Computed values

Task: estimate the r2SCAN meta-GGA result for the tetragonal AlSbO4(100) surface (No. 109).
Answer: ionization energy 8.0 eV

Q: What does r2SCAN meta-GGA give for the (100) surface of LuCuSe2 (C2/m)?
A: The ionization energy is 5.1 eV.

Task: estimate the r²SCAN+rVV10 result for the monoclinic GdIn6GaSe20(20-1) surface (No. 4).
Answer: ionization energy 5.6 eV

Task: estimate the r2SCAN meta-GGA result for the (010) surface of LiZn5Ti12O30 (Cm).
Answer: ionization energy 6.9 eV

Q: What does r2SCAN meta-GGA give for the (01-11) surface of SrMg2P2 (P-3m1)?
A: The ionization energy is 3.9 eV.

Q: What does r2SCAN meta-GGA give for the rhombohedral CdAl2O4(10-11) surface (No. 166)?
A: The ionization energy is 5.8 eV.

Task: estimate the r²SCAN+rVV10 result for the monoclinic Ca15Mg6Sb4As2S12(102) surface (No. 12).
Answer: ionization energy 3.7 eV

Task: estimate the r2SCAN meta-GGA result for the cubic KWO3(111) surface (No. 201).
Answer: ionization energy 3.4 eV

Q: What does r2SCAN meta-GGA give for the monoclinic NaSbO2(010) surface (No. 15)?
A: The ionization energy is 4.6 eV.

Task: estimate the r²SCAN+rVV10 result for the (010) surface of MgZnSi2N4 (Pc).
Answer: ionization energy 5.0 eV

Task: estimate the r2SCAN meta-GGA result for the (110) surface of TiRuTe (F-43m).
Answer: ionization energy 4.1 eV

Q: What does r2SCAN meta-GGA give for the orthorhombic ScInSiO5(101) surface (No. 62)?
A: The ionization energy is 6.5 eV.

Q: What does r2SCAN meta-GGA give for the (100) surface of Cu2Mo4O13 (P-1)?
A: The ionization energy is 6.3 eV.

Task: estimate the r²SCAN+rVV10 result for the hexagonal RbScO2(0001) surface (No. 194).
Answer: ionization energy 1.4 eV

Q: What does r2SCAN meta-GGA give for the orthorhombic Si12C11(100) surface (No. 21)?
A: The ionization energy is 5.6 eV.

Task: estimate the r2SCAN meta-GGA result for the (01-12) surface of delafossite CuCoO2 (R-3m) (no spin).
Answer: ionization energy 4.9 eV